Simulation summary

trigonal Te (P3121), (0001) surface, 5.9 Å film by DFT (PBEsol) => ionization energy 5.39 eV; vs expt.: Te (P3121): ionisation energy 4.9 eV (sum of gap and electron affinity)
cubic SnGe(110) (F-43m, #216), 11.0-Å-thick slab passivated with hydrogen by DFT (r2SCAN) => ionization energy 4.62 eV
orthorhombic magnesium silicon nitride(010), 6.5 Å thick film by hybrid DFT (HSE06) => ionization energy 6.25 eV
orthorhombic arsenic trioxide (Fdd2, #43), sheet, thickness of 2 layers by r²SCAN+rVV10 => ionization energy 6.23 eV